Simulation summary

According to harmonic transition-state theory on optB88-vdW//rev-vdW-DF2, the formation of MoO(NH)Cl2* and HCl* from MoO(NH)Cl3* and H* on the (001) facet of β-Mo2N terminated by both molybdenum and nitrogen (remark: the same calculation in rev-vdW-DF2 missed its lab check on barriers; a much lower path may exist; only an estimate, as no saddle converged) has a log10 of the forward rate coefficient in s⁻¹ per surface site at 200 °C, for unit coverages of the reactants of -5.7, a log10 of the forward rate coefficient in s⁻¹ per surface site at 300 °C, for unit coverages of the reactants of -2.3 and a log10 of the forward rate coefficient in s⁻¹ per surface site at 400 °C, for unit coverages of the reactants of 0.1.
At the PBEsol (partly with r²SCAN force constants) + T-matrix and Boltzmann transport level, Sb on Ga's site in zinc-blende GaAs (space group F-43m) (charge +1, 1 unpaired electron, no free-carrier scattering) (remark: the same calculation in r2SCAN missed its lab check on dopants that give free carriers; the defect's scattering is probably a little low; leaves out scattering by the defect's spin or reorientation; from a small supercell, whose images affect the defect strongly) shows a lattice heat conductivity for 1 × 10¹⁷ defects per cubic centimetre at 300 K of 35.8 W/m·K, a 300 K lattice thermal conductivity at a defect density of 1E18 cm-3 of 34.9 W/m·K, a lattice thermal conductivity at 300 K for a defect concentration of 1 × 10¹⁹ cm⁻³ of 29.7 W/m·K, a lattice thermal conductivity (LTC) with 1 × 10^20 defects/cm^3 at T = 300 K of 18.6 W/m·K and a lattice part of the thermal conductivity at 300 K with 1 × 10²¹ defects per cm³ of 7.79 W/m·K.
According to DFT-r2SCAN, manganese-doped HfO2, monoclinic P21/c polymorph, 9.38% cation-site substitution, 4.69% of O sites vacant as compensation (fully relaxed, single Hf29Mn3O61 SQS) (remark: not checked against measurements; the polar phase is strongly distorted) has a relative energy (polar Pca2_1 phase = 0) of -44.7 meV per formula unit.
According to HSE06 on r²SCAN geometries, an O atom (bonded to 1 In, 1 Ga and 2 Zn; 2.61 Å from the defect) at an O vacancy holding one H (charge -1; as H on metal; the missing O was bonded to 2 In and 2 Zn; nearest metals Zn at 1.9 Å, In at 2.1 Å, In at 2.1 Å, Zn at 2.5 Å and In at 3.2 Å) in a-In–Ga–Zn–O with cation ratio In:Ga:Zn = 5:1:6 (remark: such values missed their lab check; a learned potential made the glass; it may ionize in a larger cell; metals trap two of the electrons, and in HSE06 such forms are almost never as stable as charge +1) has a nuclear quadrupole coupling constant C_Q of ¹⁷O of 2.18 MHz.
According to DFT-r2SCAN, Al-site C (C(Al)) in α-Al2O3 (space group R-3c) (charge +1, C3 symmetry, local vibrational mode: the 2nd highest of 2, mostly of atoms other than the defect's C) (remark: its lab check passed, but had no case like this) has a harmonic vibrational wavenumber of 1044 1/cm.
At the PBE0-D3(BJ)//ωB97X-D3(BJ) level, the gas-phase dissociative electron attachment e⁻ + SnHCl2 → SnHCl⁻ + Cl (remark: not checked against measurements) shows a thermochemical reaction threshold ΔE(0 K) of 1.07 eV.
At the DD-r²SCAN level, Si-site Ti paired with a vacant C site (Ti(Si)–Va(C)) in 4H-SiC (space group P6_3mc) (hexagonal C site plus cubic (k) Si site, M(q = +2) = 0 μ_B, M(q = +1) = 1 μ_B) shows a (2+/+) level relative to the valence band maximum of 0.97 eV and a (2+/+) level's depth below the conduction band minimum of 2.53 eV.
At the rev-vdW-DF2 level, the I-transfer step from adsorbed MoI3 to the Mo(111) surface, MoI3* → MoI2* + I* (remark: this method puts whole depositions too far uphill) shows a reaction energy relative to isolated adsorbed species, without coadsorbate interactions of 0.02 eV.